Simulation summary

Compound & Space group & Method & Result \\
\hline
OsEuSi & P4/nmm, #129 & r²SCAN & sizes of spin moments (with spin-orbit coupling, Eu) 6.77 μB; net spin moment (with spin-orbit coupling) 7.07 μB per formula unit \\
Au$_3$Pd$_8$ & C2/m, #12 & r²SCAN & sizes of spin moments (with spin-orbit coupling, Pd) 0.17 μB; net spin moment (with spin-orbit coupling) 1.33 μB per formula unit \\
Hg$_2$SrF$_8$ & I422, #97 & r²SCAN & sizes of spin moments (with spin-orbit coupling, Hg) 0.33 μB; sizes of spin moments (with spin-orbit coupling, F) 0.16 μB \\
PbFe2Cl8 & C2/m & r2SCAN+U+rVV10 & sizes of spin moments (with spin-orbit coupling, Fe) 3.87 μB; sizes of spin moments (with spin-orbit coupling, Cl) 0.14 μB \\
IrFe$_2$O$_6$ & P4$_2$/mnm, #136 & r2SCAN+U & sizes of spin moments (with spin-orbit coupling, Fe) 3.84 μB; sizes of spin moments (with spin-orbit coupling, Ir) 0.49 μB \\
Sn$_7$Fe$_2$Ca$_3$ & Cmmm, #65 & r²SCAN & sizes of spin moments (with spin-orbit coupling, Fe) 2.50 μB \\
PuThRb$_2$S$_4$ & P2/m, #10 & r2SCAN+rVV10 & sizes of spin moments (with spin-orbit coupling, Pu) 4.88 μB \\
WNi2Rh6 & C2/m & r²SCAN & sizes of spin moments (with spin-orbit coupling, Ni) 0.40 μB; net spin moment (with spin-orbit coupling) 1.31 μB per formula unit \\
HgFePuO6 & P-31c & r2SCAN+U & sizes of spin moments (with spin-orbit coupling, Fe) 3.93 μB; sizes of spin moments (with spin-orbit coupling, Pu) 1.24 μB; net spin moment (with spin-orbit coupling) 5.94 μB per formula unit \\
RhSnRuO6 & P42nm & r²SCAN & sizes of spin moments (with spin-orbit coupling, Rh) 0.27 μB; sizes of spin moments (with spin-orbit coupling, Ru) 0.86 μB; net spin moment (with spin-orbit coupling) 1.01 μB per formula unit \\
Li3WF7 & R3m & r2SCAN+U & sizes of spin moments (with spin-orbit coupling, W) 0.94 μB; net spin moment (with spin-orbit coupling) 1.97 μB per formula unit \\
TcSnF$_6$ & R$\bar{3}$, #148 & r²SCAN & sizes of spin moments (with spin-orbit coupling, Tc) 1.73 μB \\
PuBaLiO$_3$ & P2$_1$/m, #11 & r²SCAN & sizes of spin moments (with spin-orbit coupling, Pu) 4.12 μB \\
MnNi6Ir2 & P-1 & r²SCAN & sizes of spin moments (with spin-orbit coupling, Mn) 3.46 μB; sizes of spin moments (with spin-orbit coupling, Ni) 0.79 μB; sizes of spin moments (with spin-orbit coupling, Ir) 0.28 μB; net spin moment (with spin-orbit coupling) 8.42 μB per formula unit \\
PuLi$_2$GeSe$_4$ & P2/m, #10 & r²SCAN & sizes of spin moments (with spin-orbit coupling, Pu) 4.08 μB \\
Mn2Ta9S6 & P-62m & r²SCAN & sizes of spin moments (with spin-orbit coupling, Mn) 0.81 μB \\
ReTl$_2$O$_2$F$_4$ & C2/m, #12 & r2SCAN+rVV10 & sizes of spin moments (with spin-orbit coupling, Re) 0.42 μB \\
Ba4ScPu3O12 & Im-3m & r²SCAN & sizes of spin moments (with spin-orbit coupling, Pu) 3.10 μB; net spin moment (with spin-orbit coupling) 10.52 μB per formula unit \\
GdSbO$_2$Br$_2$ & P4mm, #99 & r2SCAN+rVV10 & sizes of spin moments (with spin-orbit coupling, Gd) 6.83 μB \\
Ag2MnSb2S6 & C2/m & r²SCAN & sizes of spin moments (with spin-orbit coupling, Mn) 4.24 μB \\
Ti$_2$Am$_2$O$_5$S$_2$ & I4/mmm, #139 & r²SCAN & sizes of spin moments (with spin-orbit coupling, Am) 5.36 μB; net spin moment (with spin-orbit coupling) 11.68 μB per formula unit \\
PuLaNIBr$_2$ & C2/m, #12 & r2SCAN+rVV10 & sizes of spin moments (with spin-orbit coupling, Pu) 3.99 μB \\
Ce$_3$TlRb$_3$S$_8$ & R$\bar{3}$m, #166 & r2SCAN+rVV10 & sizes of spin moments (with spin-orbit coupling, Ce) 0.65 μB; net spin moment (with spin-orbit coupling) 1.84 μB per formula unit \\
UNa$_2$Po$_3$ & C2/m, #12 & r2SCAN+rVV10 & sizes of spin moments (with spin-orbit coupling, U) 2.22 μB \\